Simulation summary

Task: estimate the DFT (r2SCAN) result for tantalum (space group Im-3m) (in biaxial tension in (111), equal strains in the plane, free along its normal) (remark: past the first instability in r2SCAN).
Answer: length of the most stretched Ta–Ta bond at 20% biaxial strain 3.345 Å, length of the most stretched Ta–Ta bond at 22% biaxial strain 3.397 Å, length of the most stretched Ta–Ta bond at 24% biaxial strain 3.448 Å, length of the most stretched Ta–Ta bond at 26% biaxial strain 3.500 Å, length of the most stretched Ta–Ta bond at 28% biaxial strain 3.551 Å and length of the most stretched Ta–Ta bond at 30% biaxial strain 3.603 Å